DFT results

1. beta-TeO2 (Pbca), temperature: 300, bands: hse06, carriers: holes, doping: 19: strained cells' stresses (r2SCAN) longitudinal modulus, as AMSET was given it 51 GPa
2. pyrite FeS2 (Pa-3), temperature: 300, carriers: holes, doping: 19: strained cells' stresses (r2SCAN+rVV10) longitudinal modulus, as AMSET was given it 360 GPa
3. Hg3AsS4Cl (P63mc), temperature: 300, bands: hse06, carriers: electrons, doping: 19: strained cells' stresses (r2SCAN+rVV10) longitudinal modulus, as AMSET was given it 59 GPa
4. orthorhombic PtGeTe (Pca21), temperature: 600, bands: hse06, carriers: holes, doping: 19: strained cells' stresses (r2SCAN+rVV10) longitudinal modulus, as AMSET was given it 224 GPa
5. monoclinic SiHI (P21/m), temperature: 300, carriers: holes, doping: 19: strained cells' stresses (r2SCAN+D4) longitudinal modulus, as AMSET was given it 21 GPa
6. rhombohedral KSbTe2 (R-3m), temperature: 300, carriers: holes, doping: 19: strained cells' stresses (r2SCAN+rVV10) longitudinal modulus, as AMSET was given it 56 GPa
7. cubic MoZnBa2O6 (Fm-3m), temperature: 300, carriers: holes, doping: 19: DFT (r2SCAN) longitudinal modulus, as AMSET was given it 225 GPa
8. orthorhombic Zn4HgTe5 (Imm2), temperature: 300, bands: hse06, carriers: electrons, doping: 19: strained cells' stresses (r2SCAN+rVV10) longitudinal modulus, as AMSET was given it 80 GPa
9. rhombohedral Bi2S3 (R-3m), temperature: 300, bands: hse06, carriers: electrons, doping: 19: strained cells' stresses (r2SCAN+D4) longitudinal modulus, as AMSET was given it 59 GPa
10. defect chalcopyrite Ga2ZnTe4 (I-4), temperature: 300, bands: hse06, carriers: electrons, doping: 19: strained cells' stresses (r2SCAN+rVV10) longitudinal modulus, as AMSET was given it 68 GPa
11. CuSiPS (Pca21), temperature: 300, bands: hse06, carriers: holes, doping: 19: strained cells' stresses (r2SCAN) longitudinal modulus, as AMSET was given it 162 GPa
12. rhombohedral SmRbSe2 (R-3m): strained cells' stresses (PBEsol) longitudinal modulus, as AMSET was given it 69 GPa
13. hexagonal YHTe (P-6m2), temperature: 300, bands: hse06, carriers: electrons, doping: 19: strained cells' stresses (r2SCAN) longitudinal modulus, as AMSET was given it 146 GPa
14. tetragonal BeZnI4 (I-4), temperature: 300, bands: hse06, carriers: holes, doping: 19: strained cells' stresses (r2SCAN+rVV10) longitudinal modulus, as AMSET was given it 29 GPa
15. GeP2 (Pmc21), temperature: 300, bands: hse06, carriers: holes, doping: 19: strained cells' stresses (r2SCAN) longitudinal modulus, as AMSET was given it 41 GPa
16. tetragonal LiRbS (P4/nmm): DFT (r2SCAN) longitudinal modulus, as AMSET was given it 49 GPa, electronic permittivity, as AMSET was given it 3.5, static permittivity, as AMSET was given it 7.9, polar phonon's effective energy 32 meV, holes' deformation potential 1.5 eV, mobility of holes at 300 K by AMSET along the second-best axis 5 cm²/(V s)
17. KTaO3 (Pm-3m), temperature: 300, carriers: electrons, doping: 19: DFT (r2SCAN) longitudinal modulus, as AMSET was given it 390 GPa
18. r-BS, temperature: 300, carriers: holes, doping: 19: strained cells' stresses (r2SCAN+rVV10) longitudinal modulus, as AMSET was given it 124 GPa
19. rhombohedral Al2CaSe4 (R-3m), temperature: 300, bands: hse06, carriers: holes, doping: 19: strained cells' stresses (r2SCAN+rVV10) longitudinal modulus, as AMSET was given it 59 GPa
20. CdTe, temperature: 300, bands: hse06, carriers: electrons, doping: 19: strained cells' stresses (r2SCAN) longitudinal modulus, as AMSET was given it 59 GPa
21. cubic TaAu3Te4 (P-43m), temperature: 300, bands: hse06, carriers: electrons, doping: 19: strained cells' stresses (r2SCAN) longitudinal modulus, as AMSET was given it 52 GPa
22. KAg2Cl3 (Immm): strained cells' stresses (r2SCAN+rVV10) longitudinal modulus, as AMSET was given it 42 GPa
23. monoclinic CdHgBa2Te4 (P21/m), temperature: 300, bands: hse06, carriers: electrons, doping: 19: strained cells' stresses (r2SCAN+rVV10) longitudinal modulus, as AMSET was given it 48 GPa
24. HoSI (Pmmn): strained cells' stresses (PBEsol) longitudinal modulus, as AMSET was given it 29 GPa